Computed values

At the HSE06 level, BeCdGe2As4 [I-4, no. 82] shows an electron effective mass of 0.21 electron masses.
At the LDA level, Ca2SCl2 [R-3m, no. 166] shows an electron effective mass of 0.82 electron masses.